First-principles data

Within ωB97M-V/SMD//B3LYP-D4 with no outer waters, [Ru(NH3)6(H2O)]4+ (solvent: water) (capped trigonal prismatic shape, total spin S = 0) is found to have an intrinsic atomic orbital charge on Ru of 1.35 e, a mean intrinsic atomic orbital charge per ammonia ligand of 0.40 e, an intrinsic atomic orbital charge on the water ligand of 0.26 e and an intrinsic atomic orbital charge on the most positive H of 0.461 e.